Computed values

HfTiGeSi3 (space group C2) by PET-OMat-S (machine-learned potential) -> lowest ω_opt(Γ) (< 0 if imaginary) 118.7 cm⁻¹
CoAgAl (space group P3m1) by PBE -> lowest ω_opt(Γ) (< 0 if imaginary) 75.56 cm⁻¹
Hf2TaNbC4 (space group C2/m) by PET-OMat-S (machine-learned potential) -> lowest ω_opt(Γ) (< 0 if imaginary) 119.4 cm⁻¹
W2MoSi6 (space group C2/m) by PBE -> lowest ω_opt(Γ) (< 0 if imaginary) 157.6 cm⁻¹
In2SeS (space group R3m) by PET-MAD-S 1.6+D3(BJ) (machine-learned potential) -> lowest ω_opt(Γ) (< 0 if imaginary) 39.42 cm⁻¹
In5As2Sb3 (space group R3m) by PET-OMat-S (machine-learned potential) -> lowest ω_opt(Γ) (< 0 if imaginary) 21.51 cm⁻¹
AlB3P2As2 (space group R3m) by LDA -> lowest ω_opt(Γ) (< 0 if imaginary) 90.91 cm⁻¹
Cd2Hg2ZnS5 (space group Imm2) by PET-OMat-S (machine-learned potential) -> lowest ω_opt(Γ) (< 0 if imaginary) 24.41 cm⁻¹
FeTi2S2Se2 (space group C2/m) by PBEsol -> lowest ω_opt(Γ) (< 0 if imaginary) 126.0 cm⁻¹
Cd2Mn3Te5 (space group R3m) by PET-OMat-S (machine-learned potential) (remark: not the ground state) -> lowest ω_opt(Γ) (< 0 if imaginary) 20.17 cm⁻¹
Ni3In2Bi2 (space group C2/m) by SevenNet-0 (machine-learned potential) -> lowest ω_opt(Γ) (< 0 if imaginary) 45.72 cm⁻¹
PtPdSi2 (space group Pmc21) by PBEsol -> lowest ω_opt(Γ) (< 0 if imaginary) 55.13 cm⁻¹